DFT results

potassium iron molybdenum oxide (KFeMo2O8) (P-3m1), (10-10) surface, thickness t = 4.9 Å by DFT-HSE06 (remark: doubtful: the run may have ended in a false, metastable or unconverged electronic or spin state) -> CBM depth below vacuum 3.83 eV
AuPb3 (I-42m), Si substituting for Pb (2-fold site), 4.17% Si by DFT-PBEsol -> density of states within about 0.4 eV of the Fermi energy 0.471 states/eV per atom
Co-Pt-Ni compound CoPt2Ni (R-3m), (10-10) surface, thickness t = 7.7 Å by DFT-PBEsol -> WF 5.23 eV
Ca4BiTe2Br (Cccm) by DFT-PBEsol -> formation energy per atom -1.50 eV per atom
Ta4In (I4/m), (001) surface, 6.9 Å film by r2SCAN+SOC -> surface energy σ 2.50 J m⁻²
ordered MgHfSb0.25As0.75 (Amm2) by optB88-vdW (remark: doubtful: it includes the strain energy of another functional's geometry) -> alloy formation enthalpy from the I4/mmm parent compounds MgHfSb and MgHfAs 14.05 meV atom⁻¹
Ti-Ir-Pd-Cu compound TiIrPdCu (F-43m), (110) surface, thickness t = 10.7 Å by DFT-HSE06 -> density of states within about 0.2 eV of the Fermi energy 0.320 states/eV per atom
Nb2Ru2Au (P4/mbm), Cu substituting for Au, 1 in 6 by DFT-PBEsol -> substitution energy 0.89 eV